Computed values

crystal & space group & method & calculated band gap E$_{g}$ [eV] \\
\hline
ordered Cs$_{0.5}$Rb$_{0.5}$F$_{2}$ & Cmmm, orthorhombic & DFT (LDA) & 0.00 \\